We ran BEEF-vdW on rescaled rev-vdW-DF2 geometries on one scandium atom incorporated in delta-phase Ni2Si at the silicon lattice site 0.6 Å below the (100) surface terminated by nickel (axes b < a < c) (remark: the same calculation in rev-vdW-DF2 missed its lab check on pure metals) and found that its segregation energy (from the like site 3.5 Å deep, negative if this site is favored) is -0.17 eV.

We ran RPBE on r²SCAN geometries on Cd on Ti's site at the top of the slip by 1/3[-12-10] on (10-10) in Ti in P63/mmc (remark: not checked against measurements) and found that its segregation energy (on the site nearest the fault plane, negative if bound) is -0.110 eV and its segregation energy (on the lowest site near the fault, negative if bound) is -0.196 eV.

We ran DFT (r2SCAN) on V solute atom at an Pt lattice site, coherent TB on (111), in cubic platinum in Fm-3m, cubic (remark: not checked against measurements; the reference site may not be converged) and found that its segregation energy (on the site nearest the fault plane, negative if bound) is -0.015 eV and its segregation energy (on the lowest site near the fault, negative if bound) is -0.030 eV.